formula & system & functional & remark & areal density of contacts from the film's Sc to the electrode's Mo [per nm²] & shortest length of contacts from the film's Sc to the electrode's Mo [Å] & mean length of contacts from the film's Sc to the electrode's Mo [Å] \\
\hline
short-circuited metal-insulator-metal stack (metal: Mo(110), insulator: wurtzite Al0.67Sc0.33N(0001)) & 8 cation planes thick, ordered alloy with zigzag chains of the rarer cation, bcc Mo strained to fit the film, abrupt single-domain model, with 1/3 N added for each outermost cation at its top interface, polarized away from the top interface, at the interface that the polarization points away from & r²SCAN+rVV10 & not checked against measurements; an electrode reconstructed & 14.5 & 2.79 & 3.22 \\